Calculated properties

1. isolated Cl⁰–As⁰ atom pair, lowest electronic state found, classical scattering by the repulsive part of the potential, by centre-of-mass energy: scalar-relativistic Hartree-Fock (remark: not checked against measurements) diffusion cross section at 100 eV 3.75 Å², diffusion cross section at 300 eV 2.15 Å², diffusion cross section at 1000 eV 1.06 Å², diffusion cross section at 3000 eV 0.508 Å²
2. isolated As⁰–Te⁰ atom pair, lowest electronic state found, classical scattering by the repulsive part of the potential, by centre-of-mass energy: scalar-relativistic Hartree-Fock (remark: not checked against measurements) diffusion cross section at 100 eV 4.97 Å², diffusion cross section at 300 eV 3.09 Å², diffusion cross section at 1000 eV 1.72 Å², diffusion cross section at 3000 eV 0.897 Å²
3. isolated B⁰–Y⁰ atom pair, lowest electronic state found, classical scattering by the repulsive part of the potential, by centre-of-mass energy: scalar-relativistic PBE0 (remark: not checked against measurements) diffusion cross section at 100 eV 2.41 Å², diffusion cross section at 300 eV 1.34 Å², diffusion cross section at 1000 eV 0.596 Å², diffusion cross section at 3000 eV 0.247 Å²
4. an isolated pair of neutral Mg and Hg atoms, lowest electronic state found, classical scattering by the repulsive part of the potential, by centre-of-mass energy: scalar-relativistic MP2 (remark: not checked against measurements) diffusion cross section at 100 eV 4.09 Å², diffusion cross section at 300 eV 2.46 Å²
5. isolated Co⁰–Re⁰ atom pair, lowest electronic state found, classical scattering by the repulsive part of the potential, by centre-of-mass energy: scalar-relativistic ωB97M-V (remark: not checked against measurements) diffusion cross section at 100 eV 3.94 Å², diffusion cross section at 300 eV 2.63 Å², diffusion cross section at 1000 eV 1.55 Å², diffusion cross section at 3000 eV 0.874 Å²
6. isolated Be⁰–Hf⁰ atom pair, lowest electronic state found, classical scattering by the repulsive part of the potential, by centre-of-mass energy: scalar-relativistic PBE0 (remark: not checked against measurements) diffusion cross section at 100 eV 2.35 Å², diffusion cross section at 300 eV 1.31 Å², diffusion cross section at 1000 eV 0.610 Å², diffusion cross section at 3000 eV 0.269 Å²
7. isolated Sc⁰–Hg⁰ atom pair, lowest electronic state found, classical scattering by the repulsive part of the potential, by centre-of-mass energy: scalar-relativistic r2SCAN (remark: not checked against measurements) diffusion cross section at 100 eV 4.62 Å², diffusion cross section at 300 eV 2.86 Å², diffusion cross section at 1000 eV 1.58 Å², diffusion cross section at 3000 eV 0.838 Å²
8. isolated H⁰–C⁰ atom pair, lowest electronic state found, classical scattering by the repulsive part of the potential, by centre-of-mass energy: scalar-relativistic PBE0 (remark: not checked against measurements) diffusion cross section at 100 eV 0.374 Å², diffusion cross section at 300 eV 0.128 Å², diffusion cross section at 1000 eV 0.0279 Å²
9. isolated Na⁰–Ca⁰ atom pair, lowest electronic state found, classical scattering by the repulsive part of the potential, by centre-of-mass energy: scalar-relativistic CCSD(T) (remark: not checked against measurements) diffusion cross section at 100 eV 2.98 Å², diffusion cross section at 300 eV 1.50 Å², diffusion cross section at 1000 eV 0.689 Å², diffusion cross section at 3000 eV 0.285 Å²
10. isolated Li⁰–Au⁰ atom pair, lowest electronic state found, classical scattering by the repulsive part of the potential, by centre-of-mass energy: scalar-relativistic ωB97M-V (remark: not checked against measurements) diffusion cross section at 100 eV 2.21 Å², diffusion cross section at 300 eV 1.19 Å², diffusion cross section at 1000 eV 0.543 Å², diffusion cross section at 3000 eV 0.230 Å²
11. isolated Si⁰–Sr⁰ atom pair, lowest electronic state found, classical scattering by the repulsive part of the potential, by centre-of-mass energy: scalar-relativistic LDA (remark: not checked against measurements) diffusion cross section at 100 eV 3.93 Å², diffusion cross section at 300 eV 2.24 Å², diffusion cross section at 1000 eV 1.06 Å², diffusion cross section at 3000 eV 0.496 Å²
12. an isolated pair of neutral Na and Ru atoms, lowest electronic state found, classical scattering by the repulsive part of the potential, by centre-of-mass energy: scalar-relativistic Hartree-Fock (remark: not checked against measurements) diffusion cross section at 100 eV 3.47 Å², diffusion cross section at 300 eV 1.98 Å², diffusion cross section at 1000 eV 0.970 Å², diffusion cross section at 3000 eV 0.460 Å²